Calculated properties

formula & symmetry & case & theory & remark & E$_{vac}$ − E$_{F}$ [eV] \\
\hline
La$_{5}$IrGa$_{2}$ & Pbam, orthorhombic & (010)-oriented surface, 6.0 Å thick film & HSE06 & - & 2.6 \\
SrCaSn$_{6}$ & R$\bar{3}$m, rhombohedral & (0001)-oriented surface, 10.9 Å thick film & r2SCAN & - & 3.2 \\
NbIr$_{8}$ & I4/mmm, tetragonal & (110)-oriented surface, 5.8 Å thick film & HSE06 & - & 5.0 \\
TiPt$_{2}$Ga & P6$_{3}$/mmc, hexagonal & (10$\bar{1}$0)-oriented surface, 10.9 Å thick film & TASK & - & 3.9 \\
Ti$_{4}$C$_{2}$SbP & P$\bar{6}$m2, hexagonal & (11$\bar{2}$0)-oriented surface, 7.9 Å thick film & r2SCAN+SOC & - & 4.1 \\
Pd$_{6}$Ga$_{8}$Al & R$\bar{3}$, rhombohedral & (10$\bar{1}$1)-oriented surface, 11.7 Å thick film & BLYP & - & 3.9 \\
NbW$_{4}$S$_{5}$Se$_{5}$ & Cm, monoclinic & 2D sheet, number of layers: 2 & r2SCAN+D3(BJ) & doubtful & 5.7 \\
Pt3Cu & R-3m & (11-20) surface, 4.1 Å film & PBEsol & - & 5.3 \\